{"formula": "O vacancy with added 2 F near the interface of SiO2 on the polar faces of 4H-SiC", "case": "0.7 Å into the amorphous SiO2 from interface 2, the C face, (000-1), of 4H-SiC against SiO2", "xc": "HSE06", "remark": "one site in one model; not checked against measurements", "binding energy (positive if bound) relative to 2 separate atoms of interstitial F 7.3 Å into the 4H-SiC (Fermi level at the VBM of 4H-SiC) [eV]": 7.99, "binding energy (positive if bound) relative to 2 separate atoms of interstitial F 7.3 Å into the 4H-SiC (Fermi level at mid-gap of 4H-SiC) [eV]": 9.25}